Compound  Space group  System  Theory  Eb for EF at midgap (energy cost of separating the pair) [eV]  Eb for EF at the CBM (energy cost of separating the pair) [eV]
monoclinic hafnium(IV) oxide  P21/c  Ca–Sc defect pair (Ca_Hf–Sc_Hf)  DFT-HSE06  -0.34  -0.34